According to HSE06, V_Si near the SiO$_{2}$/Si(001) interface, model 3 (0.5 Å into the Si from interface 1, Si coordination 4) (remark: one site in one model; one charge is only metastable; includes a wider rearrangement of the stack; its rebonding leaves an atom further out short of a bond; this method missed its lab check) has a 0/-2 CTL with respect to the VBM of Si of 1.83 eV, a CTL (0/-2) depth below the Si CBM of -0.70 eV, a defect level (0/-2) above E$_{V}$ of a-SiO$_{2}$ of 5.25 eV, a (0/-2) charge transition level below the CBM of amorphous SiO$_{2}$ of 2.22 eV, a -1/-2 CTL with respect to the VBM of Si of 1.75 eV and a CTL (-1/-2) depth below the Si CBM of -0.62 eV.